Compound  Case  Theory  Minimum B bond length at the lowest-energy domain-wall site [Å]  Bader charge of B at its most stable site at the domain wall [e]  Minimum Sc bond length at the lowest-energy domain-wall site [Å]  Bader charge of Sc at its most stable site at the domain wall [e]  Shortest B bond length in the preferred domain [Å]  net atomic charge of B from Bader analysis, preferred domain [e]
B in place of Al paired with Sc in place of Al at the 180° domain wall on (10-10) in wurtzite AlN  the zigzag inversion boundary IDB*, charge 0, defect at (0.333, 0.667, 0) and (-0.667, -0.333, 0) of the non-polar parent's cell, one defect per 93 Å² of wall  r2SCAN+rVV10  1.60  2.20  2.00  1.89  1.61  2.18